Simulation summary

According to HSE06, InZn₃ (Cmcm, No. 63) has a calculated bandgap energy of 0.00 eV. According to PBEsol, the (110) surface of Mn2RuSn (F-43m) (4.3 Å film) has a mean density of states in a window of roughly ±0.2 eV centred on EF of 0.956 states/eV per atom, a spin polarization near the Fermi level of 2.50 % and a maximum local spin moment of 3.609 Bohr magnetons.